{"compound": "Sr₂Zn₃O₅ (strontium zinc oxide)", "system": "(010) film, about 8 Å thick (on the ordered crystal's own axes), with Mg for the outermost Zn", "method": "PBEsol", "VBM depth below vacuum [eV]": 4.27}
{"compound": "Ti2HgBr4", "space_group": "C2/m", "system": "(010) surface, 3.4 Å film", "method": "MS0", "VBM depth below vacuum [eV]": 3.95}
{"compound": "Be₂ZnSe₃ (beryllium zinc selenide)", "space_group": "No. 9", "system": "(010) surface, 11.3 Å film", "method": "r2SCAN", "VBM depth below vacuum [eV]": 6.08}
{"compound": "MgZrTiO₅ (magnesium zirconium titanium oxide)", "space_group": "No. 12", "system": "(100) surface, 10.0 Å film", "method": "HSE06", "VBM depth below vacuum [eV]": 8.26}